r2SCAN+rVV10 gives skippenite (Bi2Se2Te) (evaluated at temperature T = 300 K) a cubic forces at classical thermal displacements percent of harmonic of 21, a four phonon percent of heat carrying phonons scattering of 8 and a tunnelling percent of conductivity of 7.

r²SCAN gives SrHCl [P4/nmm] (at 600 K) a cubic forces at classical thermal displacements percent of harmonic of 27, a four phonon percent of heat carrying phonons scattering of 22 and a tunnelling percent of conductivity of 11.

r2SCAN+rVV10 gives tetragonal GeTe4Zn2 [I-42m, #121] (evaluated at temperature T = 600 K) a cubic forces at classical thermal displacements percent of harmonic of 28, a four phonon percent of heat carrying phonons scattering of 17 and a tunnelling percent of conductivity of 4.

r2SCAN+rVV10 gives orthorhombic As4Sr5 [Cmce, #64] (evaluated at temperature T = 300 K) a cubic forces at classical thermal displacements percent of harmonic of 20, a four phonon percent of heat carrying phonons scattering of 6 and a tunnelling percent of conductivity of 14.